First-principles data

At the TASK level, Y₂VAsO₈ (I4̄) shows an onset of strong absorption (10 per μm) of 3.884 eV, a reflectance at 589 nm of 12.05 %, a refractive index at 589 nm of 2.063, an extinction coefficient at 589 nm of 0.000, a refractive index at 193 nm of 2.082 and an extinction coefficient at 193 nm of 0.484.
According to M08-SO, Mg₂HgBeTe₄ (P3m1) has an onset of strong absorption (10 per μm) of 4.106 eV, a reflectance at 589 nm of 17.07 %, a refractive index at 589 nm of 2.408, an extinction coefficient at 589 nm of 0.000, a refractive index at 193 nm of 3.250 and an extinction coefficient at 193 nm of 1.083.
According to GW (G₀W₀@r2SCAN), W₃MoO₁₂ (I4mm) (-1.2% uniaxial strain parallel to [100]) has an onset of strong absorption (10 per μm) of 2.367 eV, a reflectance at 589 nm of 23.14 %, a refractive index at 589 nm of 2.853, a refractive index at 193 nm of 1.196 and an extinction coefficient at 193 nm of 1.357.
According to HSE06, CaZrPb₂O₆ (F4̄3m) (constrained to the CaTiPb₂O₆ lattice) has an onset of strong absorption (10 per μm) of 5.093 eV, a reflectance at 589 nm of 13.26 %, a refractive index at 589 nm of 2.146, an extinction coefficient at 589 nm of 0.000, a refractive index at 193 nm of 2.438 and an extinction coefficient at 193 nm of 0.890.